PbRbIO6 (No. 149) by r2SCAN with independent particles and HSE06's gap, where absorption reaches 1 per μm (remark: by direct transitions alone, 0.85 eV above the indirect gap) -> absorption onset (α = 1 μm⁻¹) 4.04 eV
Cu2Nd4O7 (No. 12) by r2SCAN+U -> a-axis lattice thermal conductivity κ_lat at room temperature (r2SCAN+U, phonon BTE) 1.65 W/m·K, lattice thermal conductivity along the b axis at room temperature (BTE, r2SCAN+U) 3.32 W/m·K, c-axis lattice thermal conductivity at room temperature from the Boltzmann transport equation with r2SCAN+U 2.87 W/m·K, largest eigenvalue of κ_lat (r2SCAN+U, phonon BTE, T = 300 K) 3.32 W/m·K, phonon mean free path at 50% cumulative lattice thermal conductivity at room temperature (BTE, r2SCAN+U) 3.5 nm, κl,avg (300 K, isotopically pure, BTE, r²SCAN+U) 2.55 W/m·K
CsPbI3 (caesium lead triiodide) (No. 62) by DFT (r2SCAN) -> electronic dielectric permittivity εel (r2SCAN meta-GGA) 4.68
Ti4Li2O9 (No. 165) by G₀W₀@r2SCAN -> computed lowest direct G₀W₀ quasiparticle gap including SOC 4.98 eV, computed offset of the smallest direct gap above the band gap in G0W0 with SOC 0.11 eV